* antiperovskite Sc$_3$InB (Pm$\bar{3}$m, no. 221): anisotropic Eliashberg theory in PBEsol superconducting temperature by anisotropic Eliashberg theory 5.7 K
* CsAlF4 (P-62m): HSE06 calculated band gap 9.33 eV